According to DFT (r2SCAN), MnPd₅Au₂ [P4/mmm, no. 123] has an occupied Au d-band center of -4.16 eV.